DFT results

Within MACE-MPA-0 (machine-learned potential), MgZnO2 (C2/m) (+1% uniaxial strain along [010]) is found to have a ΔE vs. the undeformed cell of 0.710 meV per atom and a σ (uniaxial, tension positive) of 2.243 GPa.
Within PET-OMat-S (machine-learned potential), ordered CoGe$_{0.25}$Si$_{0.75}$ (R3, no. 146) (+2.25% shear, axes [0001] and [11-20]) is found to have a ΔE vs. the undeformed cell of 1.842 meV per atom and a shear stress of 2.295 GPa.